Computed values

r2SCAN ΔSCF on r2SCAN+rVV10 geometries predicts that a C atom (bonded to 3 H and N; one of 2 alike) of intact adsorbed (3-dimethylaminopropyl)dimethylindium on amorphous InGaZnO4 with 6.9 OH per nm² (coverage 0.86 per nm²) (remark: not checked against measurements; one small patch, and a learned potential made the glass; the surface is metastable, as it has a lower form; partly dissociated, with a bond stretched by over 18%; a bond of the surface opens) has a core-level C 1s binding-energy shift (relative to C bonded to 3 H and N in gaseous InMe2(dmp)) of -1.23 eV, an initial-state part of the C 1s shift (relative to C bonded to 3 H and N in gaseous InMe2(dmp)) of -0.11 eV and a final-state (screening) part of the C 1s shift (relative to C bonded to 3 H and N in gaseous InMe2(dmp)) of -1.12 eV.